Computed values

| compound | system | method | remark | most stable defect charge state with the Fermi energy at the amorphous In3GaZn2O8 valence-band edge [e] | q at E_F = E_CBM of amorphous In3GaZn2O8 [e] |
|---|---|---|---|---|---|
| complex of one indium vacancy and 3 hydrogen atoms near the a-Al2O3/a-In3GaZn2O8 interface | within non-crystalline In3GaZn2O8, 2.3 Å from interface no. 1 | HSE06 hybrid DFT | one site in one model; shallow levels aren't counted | 4 | 0.00 |
| O vacancy with 2 N in place of 2 O beside it near the interface of amorphous HfO2 on amorphous In3GaZn2O8 | within non-crystalline HfO2, 0.1 Å from interface no. 1 | r2SCAN meta-GGA | one site in one model; shallow levels aren't counted; the defect moves or rebonds away from this site; includes a wider rearrangement of the stack | 4 | 0.00 |